Compound, Method, Remark, Valence offset (film less substrate) [eV], Conduction offset (film less substrate) [eV]
indium germanate (110) (C2/m)/NaErS2(0001) (R-3m) heterointerface, r2SCAN+rVV10 with HSE06 band edges, 4f levels left out, -3.30, -2.56